r²SCAN+rVV10//rev-vdW-DF2 run on reaction RuF5* + AlH3* → AlH3F* + RuF4* on the Al-terminated RuAl(100) surface (remark: the same calculation in rev-vdW-DF2 missed its lab check) finished: activation barrier from reactants adsorbed at infinite separation = 0.93 eV